Compound  Case  Method  Remark  Number of contacts per unit area between film N and electrode Si atoms [per nm²]  Minimum N(film)–Si(electrode) interatomic distance d_min [Å]  Average N–Si contact length (N in the film, Si in the electrode) [Å]  Number of contacts per unit area between film N and electrode Co atoms [per nm²]  Minimum N(film)–Co(electrode) interatomic distance d_min [Å]  Average N–Co contact length (N in the film, Co in the electrode) [Å]
(0001)-oriented wurtzite Ga0.67Sc0.33N between short-circuited silicon-terminated CoSi2(111) electrodes  8 cation planes thick, ordered alloy with zigzag chains of the rarer cation, fluorite-type CoSi2 strained to fit the film, abrupt single-domain model, at the interface that the polarization points away from  r2SCAN+rVV10  not checked against measurements  8.2  1.80  1.83  3.5  2.08  2.19